DFT results

According to DFT-LDA, a two-dimensional (2D) nanosheet of trigonal S1 Se1 Sn1 Zn1 in No. 156 (1-layer-thick film) has an energy of cleavage of 0.24 J m-2.
At the MACE-MPA-0 (machine-learned potential) level, a neutral vacancy on the gold sublattice (VAu) in trigonal Au2 Pd7 in No. 162 (27-atom host supercell, Au-rich regime) shows an E_f of 1.26 eV.
At the vdW-DF3-opt1 level, orthorhombic Ga4 Ir1 Ni3 Y2 in No. 21 shows a density of states within about 0.4 eV of the Fermi energy of 0.605 states/eV per atom.
At the hybrid DFT (HSE06) level, the (001) face of orthorhombic Eu1 Hf1 S3 in No. 62 (12.9 Å thick) shows a VBM depth below vacuum of 5.33 eV.